Calculated properties

## freestanding (1̄11)-oriented monoclinic HfO₂ (P21/c) thin film with a thickness of 5 cation layers, with 2 adsorbed H₂O per face in a 44 Å² surface unit cell
PBEsol on r2SCAN+rVV10 geometries results
remark: not checked against measurements
ΔE vs. bulk m-phase (P21/c) and free H₂O at 0 K: 46.5 meV per cation